First-principles data

We ran r²SCAN+U on MgNi4O8 in R-3m, rhombohedral (absolute temperature 600 K) and found that its lattice thermal conductivity along the a axis within a single 100 nm grain is 14 W m⁻¹ K⁻¹, its grain-interior phonon thermal conductivity parallel to b at 100 nm grain size is 14 W m⁻¹ K⁻¹ and its grain-interior phonon thermal conductivity parallel to c at 100 nm grain size is 2.8 W m⁻¹ K⁻¹.
When BaCaGa4O8 in Imm2, orthorhombic (absolute temperature 300 K) is calculated with r²SCAN, the lattice thermal conductivity along the a axis within a single 100 nm grain is 2.0 W m⁻¹ K⁻¹, the grain-interior phonon thermal conductivity parallel to b at 100 nm grain size is 2.1 W m⁻¹ K⁻¹ and the grain-interior phonon thermal conductivity parallel to c at 100 nm grain size is 2.1 W m⁻¹ K⁻¹.
When α-LiSiON (absolute temperature 300 K) is calculated with r²SCAN, the lattice thermal conductivity along the a axis within a single 100 nm grain is 14 W m⁻¹ K⁻¹, the grain-interior phonon thermal conductivity parallel to b at 100 nm grain size is 7.2 W m⁻¹ K⁻¹ and the grain-interior phonon thermal conductivity parallel to c at 100 nm grain size is 16 W m⁻¹ K⁻¹.
When Be2PN3 in Cmc21, orthorhombic (absolute temperature 300 K) is calculated with r²SCAN, the lattice thermal conductivity along the a axis within a single 100 nm grain is 42 W m⁻¹ K⁻¹, the grain-interior phonon thermal conductivity parallel to b at 100 nm grain size is 47 W m⁻¹ K⁻¹ and the grain-interior phonon thermal conductivity parallel to c at 100 nm grain size is 62 W m⁻¹ K⁻¹.
When ordered SnSe1.5S0.5 in Pm, monoclinic (absolute temperature 600 K) is calculated with r²SCAN+rVV10, the lattice thermal conductivity along the a axis within a single 100 nm grain is 0.41 W m⁻¹ K⁻¹, the grain-interior phonon thermal conductivity parallel to b at 100 nm grain size is 3.5 W m⁻¹ K⁻¹ and the grain-interior phonon thermal conductivity parallel to c at 100 nm grain size is 3.3 W m⁻¹ K⁻¹.
We ran r²SCAN+U on CaMnFeF6 in P42nm, tetragonal (absolute temperature 300 K) and found that its lattice thermal conductivity along the a axis within a single 100 nm grain is 2.8 W m⁻¹ K⁻¹, its grain-interior phonon thermal conductivity parallel to b at 100 nm grain size is 2.8 W m⁻¹ K⁻¹ and its grain-interior phonon thermal conductivity parallel to c at 100 nm grain size is 3.6 W m⁻¹ K⁻¹.
We ran r²SCAN+U on CaNi(AsO4)(OH) in P212121, orthorhombic (absolute temperature 300 K) and found that its lattice thermal conductivity along the a axis within a single 100 nm grain is 2.9 W m⁻¹ K⁻¹, its grain-interior phonon thermal conductivity parallel to b at 100 nm grain size is 2.5 W m⁻¹ K⁻¹ and its grain-interior phonon thermal conductivity parallel to c at 100 nm grain size is 3.0 W m⁻¹ K⁻¹.
We ran r²SCAN+U on MnP2O8 in C2/c (at 300 K) and found that its lattice thermal conductivity along the a axis within a single 100 nm grain is 9.1 W m⁻¹ K⁻¹, its grain-interior phonon thermal conductivity parallel to b at 100 nm grain size is 5.7 W m⁻¹ K⁻¹ and its grain-interior phonon thermal conductivity parallel to c at 100 nm grain size is 3.8 W m⁻¹ K⁻¹.
When TlCuPO4 in C2/c, monoclinic (absolute temperature 300 K) is calculated with r²SCAN, the lattice thermal conductivity along the a axis within a single 100 nm grain is 0.93 W m⁻¹ K⁻¹, the grain-interior phonon thermal conductivity parallel to b at 100 nm grain size is 1.4 W m⁻¹ K⁻¹ and the grain-interior phonon thermal conductivity parallel to c at 100 nm grain size is 0.60 W m⁻¹ K⁻¹.
When SrCaCo(PO4)2 in P-1, triclinic (absolute temperature 600 K) is calculated with r²SCAN+U, the lattice thermal conductivity along the a axis within a single 100 nm grain is 1.2 W m⁻¹ K⁻¹, the grain-interior phonon thermal conductivity parallel to b at 100 nm grain size is 1.3 W m⁻¹ K⁻¹ and the grain-interior phonon thermal conductivity parallel to c at 100 nm grain size is 1.2 W m⁻¹ K⁻¹.
We ran r²SCAN on RbYS4 in P4/nbm, tetragonal (absolute temperature 600 K) and found that its lattice thermal conductivity along the a axis within a single 100 nm grain is 1.6 W m⁻¹ K⁻¹, its grain-interior phonon thermal conductivity parallel to b at 100 nm grain size is 1.6 W m⁻¹ K⁻¹ and its grain-interior phonon thermal conductivity parallel to c at 100 nm grain size is 0.57 W m⁻¹ K⁻¹.
We ran r²SCAN on Ca4TaN4 in P-1 (at 300 K) and found that its lattice thermal conductivity along the a axis within a single 100 nm grain is 3.4 W m⁻¹ K⁻¹, its grain-interior phonon thermal conductivity parallel to b at 100 nm grain size is 3.2 W m⁻¹ K⁻¹ and its grain-interior phonon thermal conductivity parallel to c at 100 nm grain size is 3.0 W m⁻¹ K⁻¹.
We ran r²SCAN+U on Ni2FeNbO6 in R3 (at 300 K) and found that its lattice thermal conductivity along the a axis within a single 100 nm grain is 5.4 W m⁻¹ K⁻¹, its grain-interior phonon thermal conductivity parallel to b at 100 nm grain size is 5.4 W m⁻¹ K⁻¹ and its grain-interior phonon thermal conductivity parallel to c at 100 nm grain size is 5.2 W m⁻¹ K⁻¹.
When Gd4Al4O11 in Pm, monoclinic (absolute temperature 600 K) is calculated with r²SCAN, the lattice thermal conductivity along the a axis within a single 100 nm grain is 3.2 W m⁻¹ K⁻¹, the grain-interior phonon thermal conductivity parallel to b at 100 nm grain size is 3.0 W m⁻¹ K⁻¹ and the grain-interior phonon thermal conductivity parallel to c at 100 nm grain size is 3.0 W m⁻¹ K⁻¹.
We ran r²SCAN on DyGaO3 in Pnma (at 300 K) and found that its lattice thermal conductivity along the a axis within a single 100 nm grain is 4.3 W m⁻¹ K⁻¹, its grain-interior phonon thermal conductivity parallel to b at 100 nm grain size is 4.8 W m⁻¹ K⁻¹ and its grain-interior phonon thermal conductivity parallel to c at 100 nm grain size is 4.4 W m⁻¹ K⁻¹.
We ran r²SCAN on lithium zinc germanate in Pmn21, orthorhombic (absolute temperature 600 K) and found that its lattice thermal conductivity along the a axis within a single 100 nm grain is 7.8 W m⁻¹ K⁻¹, its grain-interior phonon thermal conductivity parallel to b at 100 nm grain size is 3.2 W m⁻¹ K⁻¹ and its grain-interior phonon thermal conductivity parallel to c at 100 nm grain size is 5.0 W m⁻¹ K⁻¹.